{"compound": "Bi12NiO20", "space_group": "I23", "system": "(110) surface", "method": "RPBE", "remark": "relaxed again to a volume 10% larger than its try's", "E_ad of H using RPBE [eV]": -1.66, "adsorption energy of CH₃ calculated with the RPBE functional [eV]": -0.06, "RPBE ΔΔE_ads (H − CH₃) [eV]": -1.60}
{"compound": "ErMoB₃(001) slab", "space_group": "P2₁/m", "system": "slab: large", "method": "RPBE", "E_ad of H using RPBE [eV]": -1.02}
{"compound": "FeGe3", "space_group": "P-1", "system": "(010) surface", "method": "RPBE", "E_ad of H using RPBE [eV]": 0.05, "E_ad of N using RPBE [eV]": 0.57, "RPBE adsorption energy of H relative to that of N [eV]": -0.521}
{"compound": "Fe2CrAl", "space_group": "Fm-3m", "system": "(110) surface", "method": "RPBE", "E_ad of H using RPBE [eV]": -0.66, "adsorption energy of CH₃ calculated with the RPBE functional [eV]": 0.45, "RPBE ΔΔE_ads (H − CH₃) [eV]": -1.11}
{"compound": "Hf3TaN", "space_group": "Pm-3m", "system": "(111) surface, slab: large", "method": "RPBE", "E_ad of H using RPBE [eV]": -1.172}
{"compound": "Fe₃Ir₅(221) slab", "space_group": "Cmmm", "method": "RPBE", "E_ad of H using RPBE [eV]": -0.43, "adsorption energy of CO calculated with the RPBE functional [eV]": -1.954, "RPBE ΔΔE_ads (H − CO) [eV]": 1.52}
{"compound": "La₃Ru₂Ga₂(100) slab", "space_group": "P2₁/m", "method": "RPBE", "E_ad of H using RPBE [eV]": -0.598, "adsorption energy of CO calculated with the RPBE functional [eV]": -1.71, "RPBE ΔΔE_ads (H − CO) [eV]": 1.11}
{"compound": "Sc7Ga2Te2", "space_group": "Imm2", "system": "(010) surface", "method": "RPBE", "E_ad of H using RPBE [eV]": -1.13}
{"compound": "PbTb₅Te₄", "space_group": "I4/m", "method": "RPBE", "E_ad of H using RPBE [eV]": 0.27, "E_ad of Cl using RPBE [eV]": -1.85, "RPBE adsorption energy of H relative to that of Cl [eV]": 2.12}
{"compound": "α-AgSO₄(001) slab", "space_group": "C2/c", "method": "RPBE", "remark": "relaxed again to a b axis 13% longer than its try's", "E_ad of H using RPBE [eV]": -1.64}
{"compound": "Pd₅Te₂(20-1) slab", "space_group": "C2/m", "method": "RPBE", "E_ad of H using RPBE [eV]": -0.22, "adsorption energy of OOH calculated with the RPBE functional [eV]": 4.093, "RPBE ΔΔE_ads (H − OOH) [eV]": -4.31}
{"compound": "Mn₅Ga₃(221) slab", "space_group": "Cmmm", "method": "RPBE", "remark": "relaxed again into space group Amm2", "E_ad of H using RPBE [eV]": -0.77, "adsorption energy of OH calculated with the RPBE functional [eV]": -0.74, "RPBE ΔΔE_ads (H − OH) [eV]": -0.03}
{"compound": "Ho₃Ru₂Ge₃(010) slab", "space_group": "Cmcm", "method": "RPBE", "E_ad of H using RPBE [eV]": -0.45, "E_ad of N using RPBE [eV]": -0.37, "RPBE adsorption energy of H relative to that of N [eV]": -0.077}
{"compound": "La₃CuGeS₇(10-10) slab", "space_group": "P6₃", "method": "RPBE", "E_ad of H using RPBE [eV]": 0.43}
{"compound": "Mn₃Ni₁₂As(111) slab", "space_group": "Im-3m", "system": "slab: large", "method": "RPBE", "E_ad of H using RPBE [eV]": -0.628, "adsorption energy of CO calculated with the RPBE functional [eV]": -1.82, "RPBE ΔΔE_ads (H − CO) [eV]": 1.19}
{"compound": "B2 FeRh(110) slab", "method": "RPBE", "E_ad of H using RPBE [eV]": -0.39, "adsorption energy of OH calculated with the RPBE functional [eV]": -0.20, "RPBE ΔΔE_ads (H − OH) [eV]": -0.20}